Compound, System, Theory, Remark, Result
adsorbed manganese cluster of 5 atoms on graphene, energetically best arrangement flat on the substrate, r2SCAN+rVV10, "the flat form may be barely stable, or a saddle", d_min(Mn-Mn) in the cluster 2.62 Å; d_min to surface C 2.38 Å; sum of the Bader charges of the cluster atoms 1.85 e; Σm_Hirshfeld over the cluster atoms (spin only) 3.0 μ_B; adhesion energy relative to the free cluster frozen in its supported geometry (positive = bound) 1.97 eV
supported Mn_4 cluster on a single layer of WSe2, energetically best arrangement flat on the substrate, r2SCAN+rVV10, -, d_min(Mn-Mn) in the cluster 2.63 Å; d_min to surface Se 2.56 Å; sum of the Bader charges of the cluster atoms 1.51 e; Σm_Hirshfeld over the cluster atoms (spin only) 0.1 μ_B; adhesion energy relative to the free cluster frozen in its supported geometry (positive = bound) 2.07 eV
supported Mn cluster of 6 atoms on α-SiO2(101) (cristobalite) with 4.9 single SiOH/nm², most stable three-dimensional or standing geometry, r2SCAN+rVV10, may include a change of the surface itself; its magnetic state differs between methods, d_min(Mn-Mn) in the cluster 2.55 Å; d_min to surface O 2.12 Å; sum of the Bader charges of the cluster atoms 0.16 e; Σm_Hirshfeld over the cluster atoms (spin only) 16.0 μ_B; adhesion energy relative to the free cluster frozen in its supported geometry (positive = bound) 1.50 eV
a 3-atom Mn cluster on bare GaN(10-10), lowest flat-lying form, r2SCAN+rVV10, -, d_min(Mn-Mn) in the cluster 2.89 Å; d_min to surface N 2.02 Å; sum of the Bader charges of the cluster atoms 1.43 e; Σm_Hirshfeld over the cluster atoms (spin only) 5.0 μ_B; adhesion energy relative to the free cluster frozen in its supported geometry (positive = bound) 6.62 eV